| formula | system | method | remark | result |
|---|---|---|---|---|
| unsupported 8-cation-layer slab model of the (01-12) surface of α-Al2O3 (corundum, R-3c) | p(2×2), bare surfaces, 1 Y_Al per 97 Å² cell in the top cation layer, hkl on a = 4.8, b = 4.8, c = 13.0 Å | r2SCAN+rVV10 | not checked against measurements | mean change on doping in the bond vectors of cation layer 7, counted from the face near the dopants 0.00 angstrom; mean change on doping in the bond vectors of cation layer 8, counted from the face near the dopants 0.00 angstrom |
| a free-standing (0001) film of 7 cation layers cut from wurtzite (P63mc) AlN | 2×2 cell, with 3 × (OH⁻ added on the positive face and H⁺ added on the negative face), doped with 1 Sc for Al per 33 Å² cell, dopants in the outermost cation layer at the polarization's positive face | r2SCAN+rVV10 | not checked against measurements; includes a lasting rearrangement of the host | average bond-vector distortion on doping, cation layer 7 counted from the P⁺ face 0.00 angstrom |